(11-20)-oriented InAlPSb surface (P3m1), d_slab = 4.2 Å
functional: r2SCAN+D3(BJ)+SOC
remark: doubtful: it includes the strain energy of another functional's geometry
surface energy: 0.53 J/m2

BaAgSi (P6_3/mmc)
functional: DFT-PBEsol
volume: 26.9 Å³/atom